r²SCAN+rVV10 run on single W adatom on the Cu(111) surface alloy with 25 at.% Al in the outermost layer (remark: not checked against measurements; functionals disagree on its spin; the added element's arrangement is assumed) finished: hopping diffusion barrier in the easiest direction = 0.225 eV, barrier for exchange with a surface atom = 0.739 eV
RPBE run on isolated silver adatom on a two-layer pseudomorphic silver film on the (111) surface of platinum (remark: not checked against measurements; the added element's arrangement is assumed) finished: hopping diffusion barrier in the easiest direction = 0.021 eV